When Sn3Si (Imm2) is calculated with PBEsol, the highest Gamma-point phonon wavenumber of the calculated cell is 331.1 1/cm and the mixing energy relative to Si and Sn in the P63/mmc structure is 86.25 meV/atom.
When Ta2Nb2Mo2C3 (C2/m) is calculated with PBEsol, the heat of formation is -0.5 eV/atom.